Crystal, Symmetry, Case, Theory, Mean transverse strain [%]
Ga2NAs, P3m1, -1% uniaxial strain along [11-20], DFT (PBE), 0.272
Cd3MnAs2I2, #156, -1% axial strain in the [1-100] direction, DFT (PBEsol), 0.364
ordered Sn0.8Ge0.2Se2, #164, +2.4% axial strain in the [1-100] direction, PBE+D3(BJ), -0.836
GeBi2Sb2Te7, #164, -1.5% axial strain in the [11-20] direction, rev-vdW-DF2, 0.497
W3MoS4Se4, P3m1, -2.4% uniaxial strain along [1-100], PBE+D3(BJ), 0.424
ZrVC2, C2/m, +1.6% uniaxial strain along [100], r2SCAN meta-GGA, -0.496
MnRh3B2C2, #187, +2.4% axial strain in the [0001] direction, DFT-LDA, -0.993
MoWAl2N4, P3m1, +0.75% uniaxial strain along [0001], DFT (PBEsol), -0.232
KLaRu2O6, #123, -1.2% axial strain in the [001] direction, DFT (PBE), 0.483
ordered Na0.5Li0.5TaO3, #146, +3% axial strain in the [1-100] direction, DFT (PBEsol), -0.519
NiAs-type PtSn, -, -1.5% axial strain in the [0001] direction, r2SCAN meta-GGA, 0.427
TiIrO4, I-4m2, +1% uniaxial strain along [110], DFT (PBE), -0.420